Computed values

At the PBE0-D3(BJ)/SMD//B3LYP-D4 with no outer waters level, the aqueous conversion of [Al(C3H2O4)(OH)(H2O)3] (octahedral, singlet, ligand bound by 2 carboxyl O) to [Al(C3H2O4)(OH)(H2O)2] (trigonal bipyramidal, singlet, ligand bound by 2 carboxyl O) (balanced by liquid water; ligand, in any protonation state: malonate) (remark: not checked against measurements) shows a standard Gibbs free energy change at 25 °C of 3.6 kJ/mol.
At the r²SCAN+rVV10 level, Pca2₁ Hf0.5Zr0.5O2 with 6.25% Dy on cation sites, compensated by vacancies on 1.56% of O sites (stress-free, one quasi-random Hf15Zr15Dy2O63 cell) shows a ⟨Z*⟩ of Dy of 3.98 e, a ⟨Z*⟩ of Hf of 5.22 e, a ⟨Z*⟩ of Zr of 5.29 e and a ⟨Z*⟩ of O of -2.63 e.
According to binary-encounter-Bethe (BEB) theory on Hartree-Fock orbitals with an ωB97M-V threshold, gaseous GeMe3(OiPr) (name: isopropoxytrimethylgermane) (remark: not checked against measurements) has an ionization rate constant Kiz for Maxwellian electrons at Te = 2 eV of 3.6e-16 m³/s, an ionization rate constant Kiz for Maxwellian electrons at Te = 3 eV of 3.2e-15 m³/s, an ionization rate constant Kiz for Maxwellian electrons at Te = 5 eV of 2.3e-14 m³/s and an ionization rate constant Kiz for Maxwellian electrons at Te = 10 eV of 1.3e-13 m³/s.
According to ωB97X-D3(BJ), the bimolecular oxidative-addition reaction between RhCl(PF3)2(g) and N2H4(g) producing Rh(NH2)2Cl(PF3)2(g) has a q(Rh) (Hirshfeld, reactant 1) of 0.13 e, a N–N distance of the second reactant's reacting bond of 1.42 Å, a bond order (Mayer) of the second reactant's N-N bond involved in the reaction of 1.08 and a reaction-site N charge in the second reactant from Hirshfeld population analysis of -0.23 e.